At the SCAN level, tetragonal ZnCo3Al2 (space group No. 123) (using the MgCo3Al2 cell parameters) shows a calculated band gap of 0.00 eV.

At the hybrid DFT (HSE06) level, orthorhombic ZrCoZn (space group No. 63) (uniaxial [001] strain of -0.8%) shows a calculated band gap of 0.00 eV.